First-principles data

- wurtzite aluminium nitride, Y-Y pair (Y_Al–Y_Al), charge -1, spin 1/2, about Cs symmetry, nucleus: Al with 4 N at 1.82 to 1.91 Å, 3.13 Å from the atom with the most spin, mean of 2 alike: r²SCAN on HSE06 geometries ²⁷Al quadrupolar coupling constant 4.61 MHz, ∫(ρ↑ − ρ↓) dV over the atom's Voronoi cell 0.007 electrons
- alpha-aluminum(III) oxide (No. 167), W at an interstitial site (W_i), charge +2, spin 1, about S6 symmetry, nucleus: Al with 6 O at 1.82 to 2.00 Å, 3.71 Å from the atom with the most spin, mean of 6 alike: HSE ²⁷Al quadrupolar coupling constant -3.14 MHz, η_EFG 0.72, ∫(ρ↑ − ρ↓) dV over the atom's Voronoi cell 0.003 electrons, PAW-sphere s spin population of the atom 0.001 electrons, l = 1 component of the spin population in the atom's PAW sphere 0.001 electrons